DFT results

[r2SCAN+D3(BJ)] 1T-PtSe₂ (space group P3̄m1), lattice parameters set to PtS₂ values: wavenumber of the lowest-lying optical phonon at the Brillouin zone centre (negative if imaginary) = 184.1 cm⁻¹
[MACE-MPA-0 (machine-learned potential)] cubic KLaTiBiO₆ (space group F4̄3m): wavenumber of the lowest-lying optical phonon at the Brillouin zone centre (negative if imaginary) = -245.8 cm⁻¹
[PBE+D3] rhombohedral Al₂SeS (space group R3m): wavenumber of the lowest-lying optical phonon at the Brillouin zone centre (negative if imaginary) = 75.89 cm⁻¹
[WC] cubic V₂MoRu (space group Fm3̄m), at 3 GPa: wavenumber of the lowest-lying optical phonon at the Brillouin zone centre (negative if imaginary) = 207.0 cm⁻¹
[PET-MAD-S 1.6 (machine-learned potential)] tetragonal W₂TiGeSi₅ (space group I4mm): wavenumber of the lowest-lying optical phonon at the Brillouin zone centre (negative if imaginary) = 106.2 cm⁻¹
[MACE-MPA-0+D3(BJ) (machine-learned potential)] wurtzite GaAs (space group P63mc): wavenumber of the lowest-lying optical phonon at the Brillouin zone centre (negative if imaginary) = 67.71 cm⁻¹
[GGA-PBEsol] tetragonal Sn₂GeSi (space group P4̄m2), (001)-plane biaxial strain: -1.5%, cell clamped out of plane: wavenumber of the lowest-lying optical phonon at the Brillouin zone centre (negative if imaginary) = 53.98 cm⁻¹
[LDA] hexagonal SnGe (space group P6₃mc), uniaxial [112̄0] strain of +1.6%, laterally clamped: wavenumber of the lowest-lying optical phonon at the Brillouin zone centre (negative if imaginary) = 40.61 cm⁻¹
[PET-OMat-S (machine-learned potential)] PdNi6Cu2Sn3 (space group P-3m1): wavenumber of the lowest-lying optical phonon at the Brillouin zone centre (negative if imaginary) = 45.97 cm⁻¹
[GGA-PBE] orthorhombic Ag₂InSn (space group Cmmm): wavenumber of the lowest-lying optical phonon at the Brillouin zone centre (negative if imaginary) = 26.54 cm⁻¹
[PET-MAD-S 1.6+D3(BJ) (machine-learned potential)] HgZnS2 (space group R3m): wavenumber of the lowest-lying optical phonon at the Brillouin zone centre (negative if imaginary) = 31.83 cm⁻¹
[GGA-PBEsol] rhombohedral TaNbC₂ (space group R3̄m): wavenumber of the lowest-lying optical phonon at the Brillouin zone centre (negative if imaginary) = 106.8 cm⁻¹
[PET-OMAD-S (machine-learned potential)] rhombohedral AuSbTeSe (space group R3m): wavenumber of the lowest-lying optical phonon at the Brillouin zone centre (negative if imaginary) = 84.28 cm⁻¹
[PET-OMat-S (machine-learned potential)] HfTiN2 (space group P-6m2): wavenumber of the lowest-lying optical phonon at the Brillouin zone centre (negative if imaginary) = 167.7 cm⁻¹
[LDA] orthorhombic SnSiO₄ (space group Cmmm), biaxially strained by +1.6% in the (100) plane: wavenumber of the lowest-lying optical phonon at the Brillouin zone centre (negative if imaginary) = 143.9 cm⁻¹, mean clamped-ion dielectric constant = 4.132
[MACE-MPA-0+D3(BJ) (machine-learned potential)] rhombohedral ScYO₃ (space group R3c), lattice parameters set to ScBiO₃ values: wavenumber of the lowest-lying optical phonon at the Brillouin zone centre (negative if imaginary) = 147.2 cm⁻¹